Calculated properties

## BeSe (#129), P_Se center, 1 in 16
r²SCAN+D4 results
remark: doubtful: it includes the strain energy of another functional's geometry
energy of substitution: 2.68 eV

## PdCo₃ (#123), neutral Oᵢ center, 32-atom cell, Co-rich
r²SCAN+rVV10 results
remark: doubtful: it includes the strain energy of another functional's geometry
formation enthalpy: 1.56 eV

## Li₃Mg (#221), Al_Li center, 1 in 24
SOGGA results
N(E) within ~0.4 eV of EF: 0.421 states/eV per atom

## rock-salt GaTe (#225), (110) face, 4.1 Å film
DFT-HSE06 results
theoretical bandgap: 0.00 eV
experiment: bulk GaTe (monoclinic, C2/m): band gap = 1.7 eV

## PtSn₄S₅Se₅ (#8), 2D slab, 2 layers
r²SCAN+D3(BJ) results
cleaving energy: 0.30 J/m²

## Nb₅TaB₈ (#5)
DFT-r2SCAN results
mean interatomic distance between tantalum and its 7 nearest neighbouring atoms: 2.412 angstrom
mean interatomic distance between niobium and its 7 nearest neighbouring atoms: 2.429 angstrom

## Cu₂SiS₃ (#36), (100) face, 10.8 Å film
DFT-PBEsol results
E_vac − E_CBM: 3.66 eV

## VTiN (#14)
SevenNet-l3i5 (machine-learned potential) results
bulk modulus B0: 258 GPa